We ran PET-OMat-S (machine-learned potential) on YScAlN3 (C2/c) and found that its shear modulus (Hill average) is 100.2 GPa, its Young's modulus (Hill average) is 253.7 GPa and its highest zone-centre vibration of the computed cell is 656.0 cm⁻¹.

When the Al5P3Sb2(100) surface (I-4m2, #119) (6.1 Å thick) is calculated with DFT (PBEsol), the work function is 5.0 eV.